Calculated properties

With PET-OMat-S (machine-learned potential), we obtain for Pb₄Cd₂S₃Se₃(0 1 0) surface (C2/m, #12) (12.4 Å thick film) a surface energy of 0.24 J/m².
With WC, we obtain for the (010) surface of CdPbAsP (Cc) (12.9 Å film) (remark: doubtful: it includes the strain energy of another functional's geometry) a surface energy of 0.57 J/m².
With SevenNet-l3i5 (machine-learned potential), we obtain for InSnSb(112̄0) surface (P3m1, #156) (6.4 Å thick film) a surface energy of 0.28 J/m².
Calculations on Sc₃P₂(0 1 0) surface (Pnma, #62) (7.5 Å thick film) with DFT-PBEsol yield a surface energy of 1.76 J/m².
Calculations on KNa₂P(1 0 0) surface (Pmmn, #59) (19.6 Å thick film) with DFT-PBEsol yield a surface energy of 0.47 J/m².
Calculations on PtNi₃(1 0 0) surface (I4/mmm, #139) (7.2 Å thick film) with HSEsol (remark: doubtful: it includes the strain energy of another functional's geometry) yield a surface energy of 1.88 J/m².
With mBEEF, we obtain for YTlGeBr₆(112̄0) surface (P312, #149) (7.2 Å thick film) (remark: doubtful: it includes the strain energy of another functional's geometry) a surface energy of 0.14 J/m².
With DFT-HSE06, we obtain for KRhTe₂(112̄0) surface (R3m, #160) (8.2 Å thick film) (remark: doubtful: it includes the strain energy of another functional's geometry) a surface energy of 0.52 J/m².
Calculations on HgZn₄SeTe₄(0 1 0) surface (Cm, #8) (8.6 Å thick film) with Stillinger-Weber (force field) yield a surface energy of 0.66 J/m².
With HSE12s, we obtain for AgCu₄(1 1 0) surface (P4/nmm, #129) (7.6 Å thick film) (remark: doubtful: it includes the strain energy of another functional's geometry) a surface energy of 1.10 J/m².
With DFT-HSE06, we obtain for Ti₅WGe₂Si₂(0 1 0) surface (Cmmm, #65) (8.7 Å thick film) (remark: doubtful: it includes the strain energy of another functional's geometry) a surface energy of 1.38 J/m².
With PET-OMat-S (machine-learned potential), we obtain for the (010) surface of IrCo5Al6 (Cmmm) (18.2 Å film) a surface energy of 2.10 J/m².
Calculations on Fe₇Co₂(101̄0) surface (P3̄m1, #164) (10.3 Å thick film) with DFT-r2SCAN yield a surface energy of 2.80 J/m².
With DFT-PBEsol, we obtain for Be₄CdTe₅(1 0 0) surface (I4̄m2, #119) (6.1 Å thick film) a surface energy of 0.46 J/m².
With MACE-MPA-0 (machine-learned potential), we obtain for BaMgAg(0 0 1) surface (Pnma, #62) (17.9 Å thick film) a surface energy of 0.41 J/m².
With DFT-PBEsol, we obtain for the (001) surface of NaScGe2O6 (C2/c) (10.7 Å film) a surface energy of 1.14 J/m².